First-principles data

substitutional zinc on the indium site with additional hydrogen in the vicinity of the amorphous Al₂O₃/bixbyite In₂O₃(001) interface, 3.9 Å into the bixbyite In2O3 from interface 1 / HSE06 (remark: one site in one model; its depth differs with its charge; not checked against measurements) / binding energy (positive if bound) relative to interstitial H 7.3 Å into the bixbyite In2O3 (Fermi level at mid-gap of bixbyite In2O3) 0.74 eV / binding energy (positive if bound) relative to interstitial H 7.3 Å into the bixbyite In2O3 (Fermi level at the CBM of bixbyite In2O3) 0.74 eV